Simulation summary

| Compound | Case | Method | Remark | Result |
|---|---|---|---|---|
| bare Pt(111) | reaction MoO2Cl2 → MoOCl2* + O* (dissociative adsorption), 1.07 nm² cell | rev-vdW-DF2//r2SCAN+rVV10 | not checked against measurements; its electronic state is in doubt; other bonds change too | reaction energy ΔE, separated reactants → product -0.40 eV |
| the reaction cyclo[CH2CH2CH2CH2CH2CH2]* → cyclo[CH2CH2CH2CH2CH2CH]* + H* on Mo(110) | - | r2SCAN+rVV10//rev-vdW-DF2 | not checked against measurements | reaction energy relative to isolated adsorbed species, without coadsorbate interactions -0.45 eV |
| amorphous SiO2 with 4.1 OH per nm², carrying the product of O-H* + MoCp2H2 → O-MoH(C5H5)2* + H2 | reaction MoH(C5H5)2* + H2 → MoH2(C5H5)2* + H* (with that H on an atom that held the fragment), 1.45 nm² cell | optB88-vdW//r2SCAN+rVV10 | not checked against measurements; a product has no bond to the surface, and might desorb; one patch of a glass that a learned potential made; other bonds change too; the precursor's own reaction is doubtful; the slab has a lower form | reaction energy before product desorption, relative to the separated reactants -0.15 eV |
| NO_ads → N_ads + O_ads on the (111) surface of rhodium | - | optB88-vdW//rev-vdW-DF2 | not checked against measurements | reaction energy relative to isolated adsorbed species, without coadsorbate interactions -0.97 eV |
| the reaction CCHC(O)CHCCHC* → CCHCCHCO* + CHC* on Ru(0001) | - | optB88-vdW//rev-vdW-DF2 | not checked against measurements | reaction energy relative to isolated adsorbed species, without coadsorbate interactions 0.18 eV |
| otherwise Cl-covered Si(001)-2×1 with rebonded SB steps | reaction Cl* + H* → HCl(g) (recombinative desorption) at two neighbouring rebonded atoms at a step's foot (Si-Cl and Si-H), 4.73 nm² cell | rev-vdW-DF2//r2SCAN+rVV10 | not checked against measurements | reaction energy with products at infinite separation 3.08 eV; reaction energy to the adsorbed products, before desorption 2.60 eV; desorption energy of the gaseous product 0.48 eV |
| dissociation of adsorbed MoOBr into MoBr* and O* on Si-terminated t-MoSi₂(112) (tetragonal) | - | optB88-vdW//rev-vdW-DF2 | this method puts whole depositions too far uphill | reaction energy relative to isolated adsorbed species, without coadsorbate interactions -0.07 eV |
| a-SiC:H with 42 at.% H (modeled as Si₄₀C₄₄H₆₀) | reaction Si-Si + HF → Si-F + H-Si of one molecule with one Si-Si bond, one bond selected for low TS energy, r = 2.47 Å, CN(attacked Si) = 3 C + 1 Si, CN(leaving Si) = 3 C + 1 Si, angles to the bond at the leaving atom 101°, 110° and 119° | r2SCAN+rVV10 | this method missed its lab check on reaction energies; the glass is a bond-switching model | energy of reaction from the separated gas molecule and glass, negative when energetically favored -1.11 eV |
| clean (110) surface of tungsten | reaction Si2Cl6 → Si2Cl5* + Cl* at a full inhibitor layer of butanethiol (bound by BuSH → C4H9* + S* + ½ H2; 2.7 per nm²), surface cell area 1.48 nm² | optB88-vdW//r2SCAN+rVV10 | not checked against measurements | reaction energy before product desorption, relative to the separated reactants -0.56 eV |
| amorphous Al₂O₃ with 7.2 OH per 100 Å² of surface | reaction [CH3O3S]* + MoCl5 → Cl* + [CH3O3S]MoCl4 at a full inhibitor layer of methanesulfonic acid (bound by MeSO3H + OH* → CH3SO3* + H2O; 3.6 per nm²), surface cell area 1.11 nm² | optB88-vdW//r2SCAN+rVV10 | not checked against measurements; in the adsorbed product the ligand only bridges to the surface; one patch of a glass that a learned potential made; the slab has a lower form | reaction energy before product desorption, relative to the separated reactants -0.76 eV |
| the reaction C2H2* → CHC* + H* on Ir(211) | - | rev-vdW-DF2 | not checked against measurements | reaction energy relative to isolated adsorbed species, without coadsorbate interactions -0.36 eV |
| amorphous Si₃N₄ with 4.3 NH₂ and 4.3 NH per 100 Å² of surface | reaction N-H* + MoCl5 → N-MoCl4* + HCl at a full inhibitor layer of trichloro(propyl)silane (bound by Si(nPr)Cl3 + H* → SiC3H7Cl2* + HCl; 2.6 per nm²), less one molecule per cell,, surface cell area 1.16 nm² | HSE06-D3(BJ)//r2SCAN+rVV10 | not checked against measurements; its edge-sharing tetrahedra may be unusually reactive; one patch of a glass that a learned potential made; the separated products may be too high; the slab has a lower form | reaction energy from the separated reactants to the separated products -0.23 eV |
| silicon-rich hydrogenated amorphous silicon nitride (SiN:H) with 13% H (modelled as Si52N56H16) | reaction Si-N + H2 → Si-H + H-N of one molecule with one Si-N bond, at one 1.79 Å bond picked for a low transition state, with the attacked Si bonded to 2 N and 2 Si, and the leaving N to 3 Si at angles of 112° and 115° to the bond | rev-vdW-DF2 on r2SCAN+rVV10 geometries | the same calculation in r2SCAN+rVV10 missed its lab check on reaction energies; the glass is a bond-switching model; the attacked bond doesn't fully break | energy of reaction from the separated gas molecule and glass, negative when energetically favored 0.75 eV |
| surface reaction CH₃N* → CH₂N* + H* on the Ni-terminated δ-Ni₂Si(100) surface (axes b < a < c) | - | optB88-vdW//rev-vdW-DF2 | not checked against measurements | reaction energy relative to isolated adsorbed species, without coadsorbate interactions 0.33 eV |
| reaction Ni(acac)2* → Ni(acac)* + acac* on Si-terminated NiSi2(111) | acac: acetylacetonate | optB88-vdW//rev-vdW-DF2 | this method puts whole depositions too far uphill | reaction energy relative to isolated adsorbed species, without coadsorbate interactions -1.65 eV |
| amorphous HfO₂ with 6.7 OH per 100 Å² of surface | reaction [C2H5S]* + HfCp(NMe2)3 → NMe2* + [C2H5S]Hf(C5H5)(NMe2)2 (HfCp(NMe2)3 = (cyclopentadienyl)tris(dimethylamido)hafnium) at a full inhibitor layer of ethanethiol (bound by EtSH + OH* → C2H5S* + H2O; 3.3 per nm²), less one molecule per cell,, surface cell area 1.19 nm² | ωB97M-V//r2SCAN+rVV10 | not checked against measurements; one patch of a glass that a learned potential made; the separated products may be too high | reaction energy from the separated reactants to the separated products 0.27 eV |
| dissociation of adsorbed AlClF₂ into adsorbed AlF₂ and Cl on the Al/Ir-terminated IrAl(110) surface | - | optB88-vdW//rev-vdW-DF2 | this method puts whole depositions too far uphill | reaction energy relative to isolated adsorbed species, without coadsorbate interactions 0.19 eV |
| dissociation of adsorbed RhF₄ into adsorbed RhF₃ and F on the Al/Rh-terminated RhAl(110) surface | - | RPBE//rev-vdW-DF2 | this method puts whole depositions too far uphill | reaction energy relative to isolated adsorbed species, without coadsorbate interactions 0.25 eV |
| monoclinic ZrO₂(1̄11), hydroxylated (4.5 bridging OH per nm²) | reaction MoCl5 → MoCl4* + Cl* at a full inhibitor layer of acetylacetone (enol) (bound by Hacac + OH* → C5H7O2* + H2O; 3.0 per nm²), surface cell area 1.33 nm² | optB88-vdW//r2SCAN+rVV10 | not checked against measurements | reaction energy before product desorption, relative to the separated reactants 0.22 eV |
| bare Cu(111) | reaction [C2H5O]* + RuCp2 → C5H5* + [C2H5O]Ru(C5H5) (RuCp2 = bis(cyclopentadienyl)ruthenium) at a full inhibitor layer of ethanol (bound by EtOH → C2H5O* + ½ H2; 4.7 per nm²), 1.48 nm² cell | r2SCAN+rVV10 | not checked against measurements | reaction energy from the separated reactants to the separated products 2.33 eV |
| Ge(100)-p(2×2) (bare surface, buckled dimers) | reaction GeH4 → GeH3* + H*, surface cell area 1.28 nm² | optB88-vdW//r2SCAN+rVV10 | not checked against measurements | reaction energy before product desorption, relative to the separated reactants -1.17 eV |
| dissociation of adsorbed SiCl₂I₂ into adsorbed SiClI₂ and an adsorbed Cl atom on Si-terminated IrSi(011) (axes b < a < c) | - | optB88-vdW//rev-vdW-DF2 | not checked against measurements | reaction energy relative to isolated adsorbed species, without coadsorbate interactions -1.72 eV |
| reaction SiClOCH(CH2N(CH3)2)(CH3)* → SiOCH(CH2N(CH3)2)(CH3)* + Cl* on Ni/Si-terminated NiSi(010) (axes b < a < c) | - | rev-vdW-DF2 | not checked against measurements | reaction energy relative to isolated adsorbed species, without coadsorbate interactions -0.17 eV |
| elementary step Al(CH₃)₃Cl* + RuCl₃* → Al(CH₃)₂Cl* + Ru(CH₃)Cl₃* on Al-terminated RuAl(100) | - | RPBE//rev-vdW-DF2 | this method puts whole depositions too far uphill; an adsorbate has partly split; a bond is so stretched that an adsorbate may be little more than its pieces | reaction energy relative to isolated adsorbed species, without coadsorbate interactions -0.41 eV |